Calculated properties

formula; symmetry; case; theory; remark; result
Ga2SSe; P3m1; isolated sheet, 1-layer; r2SCAN+D3(BJ); -; "average nearest-neighbor distance 2.393 Å; thickness between the outermost atoms 4.668 Å; unit-cell parameter a 3.664 Å"
SnGeO4; Pmn21; -; HSE06; -; calculated band-gap energy 2.4 eV
sphalerite (zinc sulfide); -; Br-for-S substitution (Br_{S}), substitution level 1/16; PBE; doubtful: it includes the strain energy of another functional's geometry; energy of substitution 1.8 eV
lanthanum copper oxytelluride(100) slab; P4/nmm; 6.3 Å thick film; PBE; -; ionization potential (IP) 3.0 eV
antimony tribromide; R-3; Sn-for-Sb substitution (Sn_{Sb}), substitution level 1/8; r2SCAN+D3(BJ); -; energy of substitution 0.0 eV
CoRuSi2; P21; -; PBE; -; net magnetization 0.2 μ_B/atom
AlInO3(100) slab; C2/m; 18.9 Å thick film; PBE; doubtful: it includes the strain energy of another functional's geometry; surface formation energy 0.4 J/m2
cubic boron phosphide(110) slab; -; 14.4 Å thick film; PBEsol; -; "average nearest-neighbor distance 1.935 Å; film thickness (nucleus to nucleus) 13.06 Å; shortest interatomic distance d_min 1.888 Å"
PtRh; R-3m; neutral vacancy on the Rh sublattice (V_{Rh}), 32-site supercell, μ_Rh at the Rh-rich limit; PBEsol; -; energy of formation 1.5 eV
LaRbS2; R-3m; -; TPSS; doubtful: it includes the strain energy of another functional's geometry; formation enthalpy -1.9 eV/atom
aluminum niobate; Cmc21; -; MACE-MPA-0 (machine-learned potential); -; formation enthalpy -2.7 eV/atom
hafnium carbide; I4/mmm; Sc-for-Hf substitution (Sc_{Hf}), biaxial ε∥ = +0.5% on (001), 25% Sc; PBEsol; -; density of states within about 0.4 eV of the Fermi energy 0.266 states/eV per atom